formula; space group; case; theory; remark; result
orthorhombic Hf0.5Zr0.5O2 capacitor with W(001) electrodes; -; "W atom (bonded to 1 H at 1.79 Å, 1 O at 2.27 Å and 7 W at 2.64 to 3.28 Å; bonded to the added H; in the electrode's outer plane that the polarization points towards) at interstitial H (1.4 Å outside the electrode's outer plane that the polarization points towards) in a stack"; LAK ΔSCF on r2SCAN geometries; "atoms' shifts narrowly missed their lab check; one small model of the interface"; W 4f chemical shift relative to the same atom in the absence of the defect 0.14 eV
2H-WSe2; P63/mmc; Ta on W's site next to interstitial H, 2H polytype, at the measured lattice, charge 0, atom: W with 1 H at 1.89 Å and 6 Se at 2.52 to 2.56 Å, 1.9 Å from the defect; PBEsol ΔSCF on r2SCAN geometries; such values missed their lab check, which had only other elements; ΔBE(W 4f) vs. defect-free bulk 0.29 eV
amorphous HfO2 on monolayer WS2; -; "W atom (bonded to 5 S at 2.37 to 2.42 Å; 2.4 Å from the defect's centre; 3.0 Å into the monolayer WS2 from the other interface) at an S vacancy (charge -1; spin moment 1 μB; 1.5 Å into the monolayer WS2 from the interface) in a stack"; PBEsol ΔSCF on HSE06+D3(BJ) geometries; "atoms' shifts narrowly missed their lab check; one small model of the interface; the mean of any spin-split line"; W 4f chemical shift relative to the same atom in the absence of the defect -0.79 eV
HfZrO4; Pc; W on Hf's site next to a vacancy of Zr, polar orthorhombic phase, Hf and Zr in alternate (001) planes, charge 0, atom: W with 7 O at 1.77 to 2.21 Å, part of the defect; r2SCAN ΔSCF; such values missed their lab check, which had only other elements; "ΔEB(W 4f) relative to W_Hf (q = +2) -0.46 eV; initial-state contribution to the W 4f core-level shift relative to substitutional W on the Hf site in charge state +2 -0.52 eV; core-hole screening contribution to the W 4f binding-energy shift with respect to substitutional W_Hf with charge +2 0.06 eV"
amorphous Al2O3 between W(110) electrodes with 6.2 more O per nm²; -; "W atom (bonded to 2 O at 2.18 to 2.26 Å and 10 W at 2.65 to 3.21 Å; 3.6 Å from the defect's centre; in the electrode's outer plane) at F on O's site (1.8 Å into the amorphous Al2O3 from the electrode's outer plane) in a stack"; PBEsol ΔSCF on r2SCAN geometries; "atoms' shifts narrowly missed their lab check; one small model of the interface; the stack has a lower, rebuilt form; includes a wider rearrangement of the stack; atoms move off their sites"; "W 4f chemical shift relative to the same atom in the absence of the defect -0.42 eV; initial-state term of ΔEB(W 4f) relative to the same atom in the defect-free model -0.37 eV; final-state relaxation contribution to the W 4f BE shift vs. the same atom with no defect -0.05 eV"
monoclinic HfO2; No. 14; complex formed by W at the Hf position and Al at the Hf position (WHf–AlHf), charge +1, atom: W with 7 O at 1.88 to 2.28 Å, part of the defect; HSE06 ΔSCF on r2SCAN geometries; such values missed their lab check, which had only other elements; ΔEB(W 4f) relative to W_Hf (q = +2) -0.47 eV